Calculated properties

TiN, +3% uniaxial strain along [001], other dimensions held by GFN1-xTB (tight binding) → total energy per atom referenced to zero strain 10.33 meV atom⁻¹, uniaxial stress (tension positive) 9.753 GPa
PbAsO3 in No. 225 by MACE-MPA-0 (machine-learned potential) → volume per atom 13.2 Å³ per atom
CsRbAg2F6 in No. 123, P4/mmm order with 33% unlike pairs by MACE-MPA-0 (machine-learned potential) → energy relative to the I422 ordering -1.219 meV atom⁻¹
Pt3Pd in No. 65, -0.5% uniaxial strain along [100] by GGA-PBEsol → distance from Pd to its farthest first-shell neighbor 2.763 Å, average Poisson strain 0.185 %